the reaction MoI* + H* → Mo* + HI* on Mo/Si-terminated tetragonal MoSi2(110) by optB88-vdW//rev-vdW-DF2 (remark: this method puts whole depositions too far uphill) → reaction energy at infinite separation of the adsorbed species 1.78 eV
the reaction Al(CH3CH(CH2)CH3)2(Me-amd)* → Al(CH3CH(CH2)CH3)2* + Me-amd* on Al-terminated NiAl(100), Me-amd: N,N'-dimethylacetamidinate by RPBE//rev-vdW-DF2 (remark: this method puts whole depositions too far uphill) → reaction energy at infinite separation of the adsorbed species -0.53 eV
α-cristobalite SiO2(101) with a single-silanol surface concentration of 4.9 × 10¹⁴ cm⁻², reaction O-GaEt(OH)* + H2O → O-Ga(OH)2* + C2H6 (co-reactant's ligand exchange; following O-H* + GaEt3 → O-GaEt2* + C2H6 and then O-GaEt2* + H2O → O-GaEt(OH)* + C2H6; the grafted Ga is bonded to one O and one OH of the surface), cell area 1.63 nm² by HSE06-D3(BJ)//r²SCAN+rVV10 with a CCSD(T) cluster correction (remark: not checked against measurements) → ΔE_rxn (separated reactants → separated products) -0.03 eV, reaction energy from isolated reactants to adsorbed products (before desorption) -0.35 eV, ΔE_des (gaseous product) 0.31 eV
SiH2I2* → SiHI2* + H* elementary reaction on Si-terminated IrSi ((011) facet, axes b < a < c) with an Si precoverage of 7.6 per nm², supercell area of 1.57 nm² by optB88-vdW//rev-vdW-DF2 (remark: not checked against measurements) → reaction energy at infinite separation of the adsorbed species -2.20 eV
otherwise bare Si(001)-(2×1), reaction SnH3* → SnH2* + H* (decomposition of an adsorbed fragment; the group's H moves to a surface Si atom that is three or more bonds from its site, and its Sn atom bonds to a surface Si atom that is two bonds from its site) at the two atoms of one dimer (Si-SnH3 and Si-H), 2.36 nm² supercell by HSE06-D3(BJ)//r²SCAN+rVV10 (remark: not checked against measurements) → reaction energy to the product, at the best site found -1.36 eV
reaction Hf(CH3O)(MeCp)2(CH2)* → Hf(CH3O)(MeCp)2* + CH2* on Hf/N-terminated HfN(100) by RPBE//rev-vdW-DF2 (remark: this method puts whole depositions too far uphill) → reaction energy at infinite separation of the adsorbed species 0.73 eV
dissociation of adsorbed AlBr2I into AlBrI* and Br* on Al-terminated ZrAl3(110) (D0₂₃ structure) by rev-vdW-DF2 (remark: this method puts whole depositions too far uphill) → reaction energy at infinite separation of the adsorbed species -0.12 eV
reaction Ni(CH3N(CH3)CH2CHN(CH3)CH3)Cl2* → NiCl2* + CH3N(CH3)CH2CHN(CH3)CH3* on Ni/Si-terminated NiSi(010) (axes b < a < c) by rev-vdW-DF2 (remark: this method puts whole depositions too far uphill) → reaction energy at infinite separation of the adsorbed species -0.99 eV